Simulation summary

Formula & Symmetry & System & Theory & Mean lattice thermal conductivity at 300 K [W/(m K)] & Lattice thermal conductivity across the c axis at 300 K [W/(m K)] & Lattice thermal conductivity along the c axis at 300 K [W/(m K)] & Mean lattice thermal conductivity at 300 K with a single isotope of each element [W/(m K)] & measured \\
\hline
BeZnS2 & P3m1, #156 & +2% uniaxial strain along [0001] & PET-OMAD-S (machine-learned potential) & 30.56 & 33.22 & 25.25 & 33.00 & - \\
wurtzite AlN & P63mc & - & PET-OMAD-S (machine-learned potential) & 277.4 & 287.6 & 256.9 & 277.7 & thermal conductivity = 2.85 W/(cm K), or 285 W/(m K) (wurtzite, 300 K, highest measured value), thermal conductivity = 170 W/(m K) (packaging ceramic), thermal conductivity = 170 W/(m K) (packaging material) \\